We ran r²SCAN on Cs2PbBrCl2I in Imm2 (remark: doubtful: the cell and its end members may not have kept one structure) and found that its energy of mixing from Cs2PbBr3I and Cs2PbCl3I in the I4mm structure is 9.268 meV/atom.